DFT results

With r2SCAN with semicore states, we obtain for an O atom (bonded to 1 Ga and 3 Zn at 1.94 to 2.02 Å) in amorphous InGaZnO4 (defect-free, quenched sample 4) (remark: such values missed their lab check; a learned potential made the glass) a ¹⁷O C_Q of 1.28 MHz.